Computed values

[r2SCAN+rVV10] non-crystalline SiO₂ with 4.1 surface OH groups per square nanometer, reaction O-H* + Hf(OiPr)4 → O-Hf(OiPr)3* + iPrOH (Hf(OiPr)4 = tetraisopropoxohafnium) at a full inhibitor layer of acetic acid (bound by AcOH + OH* → C2H3O2* + H2O; 3.4 per nm²), less one molecule per cell,, 1.45 nm² cell (remark: an unconfirmed saddle; one patch of a glass that a learned potential made; the slab has a lower form): partial charge of the reacting H atom at the transition state from Bader analysis = 0.64 e, partial charge of the reacting Hf atom at the transition state from Bader analysis = 2.66 e
[r2SCAN+rVV10] a-Si₃N₄ with 4.3 NH₂/nm² and 4.3 NH/nm², reaction N-H* + HfCl4 → N-HfCl3* + HCl at a full inhibitor layer of 2,2,6,6-tetramethyl-3,5-heptanedione (enol) (bound by Hthd + NH2* → C11H19O2* + NH3; 1.7 per nm²), less one molecule per cell,, 1.16 nm² cell (remark: one patch of a glass that a learned potential made; the reference layer relaxed to a lower form; the slab has a lower form): partial charge of the reacting H atom at the transition state from Bader analysis = 0.32 e, partial charge of the reacting Hf atom at the transition state from Bader analysis = 2.48 e, partial charge of the reacting Cl atom at the transition state from Bader analysis = -0.35 e
[r2SCAN+rVV10] non-crystalline TiO₂ with 4.1 surface OH groups per square nanometer, reaction O-H* + MoO2Cl2 → O-MoOCl2(OH)*, 1.46 nm² cell (remark: one patch of a glass that a learned potential made): partial charge of the reacting H atom at the transition state from Bader analysis = 0.63 e, partial charge of the reacting Mo atom at the transition state from Bader analysis = 2.57 e